Calculations on N<sub>O</sub> (4-fold site) in pyroxene NaMnGe<sub>2</sub>O<sub>6</sub> (N doping level: 8.33%) with HSE06 yield an a of 9.916 Å, a cell parameter along the b axis of 8.726 Å, a c-axis length of 5.555 Å, a mean distance between the dopant and its 2 nearest neighbours of 1.851 Å and a ΔV/V (per-atom volumes) of -1.854 %.